Calculated properties

formula & case & method & remark & result \\
\hline
α-quartz SiO₂(101̄0) with 7.6 vicinal silanols per nm² & etch step (*O)2SiF2 + HCl(g) → (*O)SiClF2 + *OH (HCl breaking the Si-O back bond; once the site has reacted with 1 HF), A_cell = 1.31 nm² & transition-state theory on r²SCAN+rVV10 & this method missed its lab check on barriers & log10 of the rate of crossing the barrier in s⁻¹ (from the gas at 1 Torr, per free site, 25 °C) -17.4; log10 of the rate of crossing the barrier in s⁻¹ (from the gas at 1 Torr, per free site, 250 °C) -9.1; log10 of the rate of crossing the barrier in s⁻¹ (from the gas at 1 Torr, per free site, 600 °C) -4.6; log10 of the rate constant of crossing the barrier in s⁻¹ (from the adsorbed state, 25 °C) -13.6; log10 of the rate constant of crossing the barrier in s⁻¹ (from the adsorbed state, 250 °C) -2.8; log10 of the rate constant of crossing the barrier in s⁻¹ (from the adsorbed state, 600 °C) 3.0 \\
Ge(100) (2×1) surface with two H per dimer, one on each dimer atom & reaction Ge-H* + AlMe3 → Ge-Me* + AlHMe2 (ligand's swap with surface hydrogen), in-plane supercell area 1.28 nm² & transition-state theory on RPBE//r²SCAN+rVV10 & not checked against measurements & log10 of the rate of crossing the barrier in s⁻¹ (from the gas at 1 Torr, per free site, 100 °C) -19.6; log10 of the rate of crossing the barrier in s⁻¹ (from the gas at 1 Torr, per free site, 200 °C) -15.6; log10 of the rate of crossing the barrier in s⁻¹ (from the gas at 1 Torr, per free site, 300 °C) -13.0; log10 of the rate of crossing the barrier in s⁻¹ (from the gas at 1 Torr, per free site, 400 °C) -11.2 \\